DFT results

| formula | system | theory | remark | average F–Zr ICOHP of added F bonded to 2 Zr [eV] | ⟨ICOBI⟩(F–Zr), added F, CN_Zr = 2 |
|---|---|---|---|---|---|
| hydroxylated monoclinic ZrO2(-111), with 4.5 bridging OH per nm², after replacing 4.5 OH per nm² by F | 1.33 nm² cell | r2SCAN+rVV10 | from a provisional projection | -3.54 | 0.39 |